Calculated properties

r²SCAN+rVV10 gives a rearranged model of OH-containing a-Al<sub>2</sub>O<sub>3</sub> with HF adsorbed at an areal density of 1.8 nm⁻² (surface area of 1.11 nm² per cell) (remark: a rebuilt layer, which a real surface needn't reach; one patch of a glass that a learned potential made) a ΔV<sub>vac</sub> relative to the unmodified surface, referenced to the bulk-like potential in the slab interior of 0.45 eV.

r²SCAN+rVV10 predicts that fluorinated MgO(111) (13.1 nm⁻² bridging F) after adsorption of 2.2 nm⁻² HF (surface area of 0.92 nm² per cell) has a ΔV<sub>vac</sub> relative to the unmodified surface, referenced to the bulk-like potential in the slab interior of 0.57 eV.

rev-vdW-DF2//r²SCAN+rVV10 predicts that β-Si3N4(10-10) with 4.5 NH2 and 4.5 NH per nm², after replacing 4.5 NH2 per nm² by Br (1.32 nm² cell) has a ΔV<sub>vac</sub> relative to the unmodified surface, referenced to the bulk-like potential in the slab interior of 1.58 eV.

HSE06//r²SCAN+rVV10 predicts that originally bare GaN(10-10) in which 1.0 N per nm² were replaced by 3 Br apiece (surface area of 0.99 nm² per cell) has a ΔV<sub>vac</sub> relative to the unmodified surface, referenced to the bulk-like potential in the slab interior of 1.18 eV.

HSE06//r²SCAN+rVV10 predicts that initially bare Ge(100), with buckled dimers (p(2×2)), after adsorbing 3.1 I per nm² (1.28 nm² cell) (remark: r2SCAN+rVV10 missed its lab check on level shifts) has a ΔV<sub>vac</sub> relative to the unmodified surface, referenced to the bulk-like potential in the slab interior of 0.60 eV.

HSE06//r²SCAN+rVV10 gives pristine GaAs(110) after adsorption of 0.7 HCl/nm² (surface area of 1.35 nm² per cell) (remark: r2SCAN+rVV10 missed its lab check on level shifts) a ΔV<sub>vac</sub> relative to the unmodified surface, referenced to the bulk-like potential in the slab interior of 0.25 eV.

r²SCAN+rVV10 predicts that restructured fluorinated hexagonal La<sub>2</sub>O<sub>3</sub>(0001) bearing F, with 0.8 HF nm⁻² adsorbed (surface area of 1.20 nm² per cell) (remark: a rebuilt layer, which a real surface needn't reach) has a ΔV<sub>vac</sub> relative to the unmodified surface, referenced to the bulk-like potential in the slab interior of -0.25 eV.

HSE06//r²SCAN+rVV10 predicts that fluorinated anatase TiO2(001), with 4.7 terminal F per nm², after replacing 3.1 O per nm² by 2 F each (1.28 nm² cell) (remark: a rebuilt layer, which a real surface needn't reach) has a ΔV<sub>vac</sub> relative to the unmodified surface, referenced to the bulk-like potential in the slab interior of 0.27 eV.

RPBE//r²SCAN+rVV10 gives tetragonal SrTiO<sub>3</sub>(001) with a SrO top layer, originally bare, after O-to-F substitution of 0.8 O per nm² at 2 F per replaced O (surface area of 1.21 nm² per cell) a ΔV<sub>vac</sub> relative to the unmodified surface, referenced to the bulk-like potential in the slab interior of 0.61 eV.

rev-vdW-DF2//r²SCAN+rVV10 gives the clean InP(110) surface after uptake of 10.9 H atoms/nm² (surface area of 1.47 nm² per cell) (remark: a rebuilt layer, which a real surface needn't reach; r2SCAN+rVV10 missed its lab check on level shifts) a ΔV<sub>vac</sub> relative to the unmodified surface, referenced to the bulk-like potential in the slab interior of -0.65 eV.

rev-vdW-DF2//r²SCAN+rVV10 gives the initially clean wurtzite ZnO(10-10) surface after adsorption of 6.0 H atoms per nm² (surface area of 1.34 nm² per cell) a ΔV<sub>vac</sub> relative to the unmodified surface, referenced to the bulk-like potential in the slab interior of 0.31 eV.

rev-vdW-DF2//r²SCAN+rVV10 predicts that the clean (2×2) adatom-reconstructed Si(111) surface, with rest atoms, after uptake of 10.4 Br atoms/nm² (surface area of 1.53 nm² per cell) (remark: a rebuilt layer, which a real surface needn't reach; r2SCAN+rVV10 missed its lab check on level shifts) has a ΔV<sub>vac</sub> relative to the unmodified surface, referenced to the bulk-like potential in the slab interior of 0.76 eV.

rev-vdW-DF2//r²SCAN+rVV10 gives the (11-20) face of 4H-SiC, initially bare, after uptake of 29.8 H per square nanometre (surface area of 1.07 nm² per cell) (remark: a rebuilt layer, which a real surface needn't reach; r2SCAN+rVV10 missed its lab check on level shifts) a ΔV<sub>vac</sub> relative to the unmodified surface, referenced to the bulk-like potential in the slab interior of -0.66 eV.